DFT results

r2SCAN+rVV10 gives an isolated slab with 6 metal-atom layers built from bulk antipolar Pbca ZrO₂ in the (100) orientation (indices for (a, b, c) = (10.1, 5.3, 5.1) Å, 2 HCl(ads) per 27 Å² on each side) (remark: not checked against measurements) a cation interlayer distance d_1,2, counted from the surface and averaged over the two sides of the slab of 2.311 Å, a cation interlayer distance d_2,3, counted from the surface and averaged over the two sides of the slab of 2.708 Å and a cation interlayer distance d_3,4, counted from the surface and averaged over the two sides of the slab of 2.325 Å. r2SCAN+rVV10 predicts that a freestanding HfO₂ membrane with (001) faces and 6 cation layers, derived from the tetragonal P42/nmc polymorph (orientation given for a 3.6 × 3.6 × 5.2 Å bulk cell, each surface with 1 NH in place of 1 O per 25 Å²) (remark: not checked against measurements; it may have no barrier to the lower form; only metastable) has a cation interlayer distance d_1,2, counted from the surface and averaged over the two sides of the slab of 2.592 Å, a cation interlayer distance d_2,3, counted from the surface and averaged over the two sides of the slab of 2.598 Å and a cation interlayer distance d_3,4, counted from the surface and averaged over the two sides of the slab of 2.591 Å.